According to PBEsol ΔSCF on r2SCAN+rVV10 geometries, a surface Al atom (bonded to 5 O, and to O of the adsorbate; 0.9 Å below the adsorbate-free surface's top heavy atom) beside intact adsorbed acetylacetone (enol) on bare, unpassivated amorphous Al2O3 (coverage 0.90 per nm²) (remark: one small patch, and a learned potential made the glass; at best metastable, as a reacted form is lower) has a ΔEB(Al 2p3/2) relative to the substrate line of 0.20 eV.
According to PBEsol ΔSCF on r2SCAN+rVV10 geometries, an Al atom (in C2H6Al; bonded to 2 C, and to 2 O of the surface) of the adsorbed product of the step O-H* + AlMe3 → O-AlMe2* + CH4 on hydroxylated α-quartz SiO2(10-10) with 7.6 vicinal silanol groups per nm² (coverage 0.76 per nm²) (remark: not checked against measurements; the product may have lower forms) has a XPS chemical shift of Al 2p3/2 with respect to Al bound to 3 C in gaseous trimethylaluminium of -0.56 eV.
At the HSE06 ΔSCF on r2SCAN+rVV10 geometries level, an Al atom (in C2H8AlN2; bonded to N and C, and to 2 N of the surface) of the adsorbed product of the step N-AlEt2* + N2H4 → N-AlEt(NHNH2)* + C2H6 (earlier: AlEt3 monomer binds at N-H and loses Et as C2H6) on AlN(10-10) with coadsorbed NH2 and H, one on each first-layer Al and N atom, respectively (coverage 1.08 per nm²) (remark: not checked against measurements; the product may have lower forms) shows an Al 2p3/2 core-level shift relative to Al bonded to 3 C in gas-phase AlEt3 of -1.72 eV.